Simulation summary

Within CHGNet 0.3.0 (machine-learned potential), CdZnSiO4 (Pmc21) is found to have a minimum optical phonon frequency ω_min at the Γ point (imaginary modes negative) of 42.51 cm^-1.
LaScAl2O6 (P4/mmm) was studied in SevenNet-l3i5 (machine-learned potential), where its minimum optical phonon frequency ω_min at the Γ point (imaginary modes negative) equals -248.5 cm^-1.
Within MACE-MPA-0 (machine-learned potential), CaSnO2 (R3m) is found to have a minimum optical phonon frequency ω_min at the Γ point (imaginary modes negative) of 135.1 cm^-1.
YAlN2 (R-3m) was studied in PBEsol, where its minimum optical phonon frequency ω_min at the Γ point (imaginary modes negative) equals 168.1 cm^-1, its average electronic part of the relative permittivity equals 8.208, its n∞ (orientational average) equals 2.865 and its optical anisotropy Δn (ne − no) equals 0.057.
Within PBEsol, TiMoN2 (P-3m1) (at 15 GPa) is found to have a minimum optical phonon frequency ω_min at the Γ point (imaginary modes negative) of 251.2 cm^-1.
Mg4SiGe (R-3m) (+0.8% biaxial strain in the (0001) plane) was studied in PET-MAD-S 1.6 (machine-learned potential), where its minimum optical phonon frequency ω_min at the Γ point (imaginary modes negative) equals 112.0 cm^-1.
w-InN was studied in PBEsol, where its minimum optical phonon frequency ω_min at the Γ point (imaginary modes negative) equals 83.85 cm^-1.
ZnSiN2 (R-3m) was studied in optB88-vdW, where its minimum optical phonon frequency ω_min at the Γ point (imaginary modes negative) equals 93.79 cm^-1.